DFT results

When the (001) surface of NiAu7In in Cm (slab: large) is calculated with r2SCAN, the r2SCAN-calculated hydrogen adsorption energy ΔE_H is 0.15 eV, the r2SCAN-calculated oxygen adsorption energy ΔE_O is 1.64 eV and the r²SCAN adsorption energy difference ΔE_H* − ΔE_O* is -1.48 eV.
When the (01-15) surface of Ag5Sb4O12 in R3m is calculated with r2SCAN, the surface energy γ is 0.79 J/m^2.